DFT results

Calculations on holes in MgNb4O10 (P1) with r²SCAN with spin–orbit coupling (remark: The undoped crystal's own electrons and holes change the coefficient by 10 μV/K or more up to 10¹⁹ per cm³ at 600 K and up to 10²⁰ at 900 K, and the second set's often at heavier doping and lower temperature too. Those values, of which some even have their sign reversed, hang on the gap, and on giving electrons and holes the same relaxation time. r2SCAN usually makes a gap too narrow. HSE06 gives these bands a gap of 1.26 eV) yield a thermopower at room temperature for a doping level of 1e+18 cm⁻³ of 692 uV/K, a thermopower at room temperature for a doping level of 1e+19 cm⁻³ of 494 uV/K, a thermopower at room temperature for a doping level of 1e+20 cm⁻³ of 299 uV/K and a thermopower at room temperature for a doping level of 1e+21 cm⁻³ of 120 uV/K. With r²SCAN with spin–orbit coupling, we obtain for electron carriers in monoclinic PtGe$_2$Te$_2$Se$_2$ (C2/m) (remark: The undoped crystal's own electrons and holes change the coefficient by 10 μV/K or more up to 10¹⁸ per cm³ at 300 K, up to 10¹⁹ at 600 K and up to 10²⁰ at 900 K, and the second set's often at heavier doping and lower temperature too. Those values hang on the gap, and on giving electrons and holes the same relaxation time. r2SCAN usually makes a gap too narrow. HSE06 gives these bands a gap of 0.40 eV) a thermopower at room temperature for a doping level of 1e+18 cm⁻³ of -203 uV/K, a thermopower at room temperature for a doping level of 1e+19 cm⁻³ of -139 uV/K, a thermopower at room temperature for a doping level of 1e+20 cm⁻³ of -109 uV/K and a thermopower at room temperature for a doping level of 1e+21 cm⁻³ of -48 uV/K. With HSE06 with spin–orbit coupling, we obtain for electron carriers in orthorhombic ordered Ga$_{0.25}$Al$_{0.75}$N (Pmn2$_1$) a thermopower at room temperature for a doping level of 1e+18 cm⁻³ of -337 uV/K, a thermopower at room temperature for a doping level of 1e+19 cm⁻³ of -154 uV/K and a thermopower at room temperature for a doping level of 1e+20 cm⁻³ of -42 uV/K. With r²SCAN with spin–orbit coupling, we obtain for electron carriers in rhombohedral InNaSe$_2$ (R-3m) a thermopower at room temperature for a doping level of 1e+18 cm⁻³ of -467 uV/K, a thermopower at room temperature for a doping level of 1e+19 cm⁻³ of -272 uV/K, a thermopower at room temperature for a doping level of 1e+20 cm⁻³ of -105 uV/K and a thermopower at room temperature for a doping level of 1e+21 cm⁻³ of -29 uV/K. Calculations on electron carriers in tetragonal In$_2$Te$_2$Se (I4$_1$md) with r²SCAN with spin–orbit coupling yield a thermopower at room temperature for a doping level of 1e+18 cm⁻³ of -475 uV/K, a thermopower at room temperature for a doping level of 1e+19 cm⁻³ of -296 uV/K, a thermopower at room temperature for a doping level of 1e+20 cm⁻³ of -150 uV/K and a thermopower at room temperature for a doping level of 1e+21 cm⁻³ of -45 uV/K. With r²SCAN with spin–orbit coupling, we obtain for p-type conduction in monoclinic SrNb$_2$O$_6$ (strontium metaniobate) (C2/m) a thermopower at room temperature for a doping level of 1e+18 cm⁻³ of 701 uV/K, a thermopower at room temperature for a doping level of 1e+19 cm⁻³ of 504 uV/K, a thermopower at room temperature for a doping level of 1e+20 cm⁻³ of 314 uV/K and a thermopower at room temperature for a doping level of 1e+21 cm⁻³ of 158 uV/K. Calculations on p-type conduction in monoclinic Be$_2$MgTe$_3$ (Cc) with HSE06 with spin–orbit coupling yield a thermopower at room temperature for a doping level of 1e+18 cm⁻³ of 450 uV/K, a thermopower at room temperature for a doping level of 1e+19 cm⁻³ of 262 uV/K, a thermopower at room temperature for a doping level of 1e+20 cm⁻³ of 109 uV/K and a thermopower at room temperature for a doping level of 1e+21 cm⁻³ of 33 uV/K. Calculations on p-type conduction in hexagonal Sc$_2$O$_2$S (scandium oxysulphide) (P6$_3$/mmc) with r²SCAN with spin–orbit coupling yield a thermopower at room temperature for a doping level of 1e+18 cm⁻³ of 570 uV/K, a thermopower at room temperature for a doping level of 1e+19 cm⁻³ of 374 uV/K, a thermopower at room temperature for a doping level of 1e+20 cm⁻³ of 198 uV/K and a thermopower at room temperature for a doping level of 1e+21 cm⁻³ of 64 uV/K. Calculations on electron carriers in monoclinic Ta$_2$O$_5$ (ditantalum pentoxide) (C2/m) with HSE06 with spin–orbit coupling yield a thermopower at room temperature for a doping level of 1e+18 cm⁻³ of -453 uV/K, a thermopower at room temperature for a doping level of 1e+19 cm⁻³ of -260 uV/K, a thermopower at room temperature for a doping level of 1e+20 cm⁻³ of -105 uV/K and a thermopower at room temperature for a doping level of 1e+21 cm⁻³ of -46 uV/K. With r²SCAN with spin–orbit coupling, we obtain for electrons in K6Si2O7 (P21/c) a thermopower at room temperature for a doping level of 1e+18 cm⁻³ of -402 uV/K, a thermopower at room temperature for a doping level of 1e+19 cm⁻³ of -211 uV/K and a thermopower at room temperature for a doping level of 1e+20 cm⁻³ of -67 uV/K. With HSE06 with spin–orbit coupling, we obtain for holes in Ba2GeS4 (P21/m) a thermopower at room temperature for a doping level of 1e+18 cm⁻³ of 554 uV/K, a thermopower at room temperature for a doping level of 1e+19 cm⁻³ of 357 uV/K, a thermopower at room temperature for a doping level of 1e+20 cm⁻³ of 173 uV/K and a thermopower at room temperature for a doping level of 1e+21 cm⁻³ of 39 uV/K. Calculations on electron carriers in monoclinic SnCdCu$_2$SeS$_3$ (Cm) with r²SCAN with spin–orbit coupling (remark: The undoped crystal's own electrons and holes change the coefficient by 10 μV/K or more up to 10¹⁸ per cm³ at 600 K and up to 10¹⁹ at 900 K, and the second set's often at heavier doping and lower temperature too. Those values hang on the gap, and on giving electrons and holes the same relaxation time. r2SCAN usually makes a gap too narrow. HSE06 gives these bands a gap of 0.97 eV) yield a thermopower at room temperature for a doping level of 1e+18 cm⁻³ of -176 uV/K, a thermopower at room temperature for a doping level of 1e+19 cm⁻³ of -65 uV/K and a thermopower at room temperature for a doping level of 1e+20 cm⁻³ of -26 uV/K.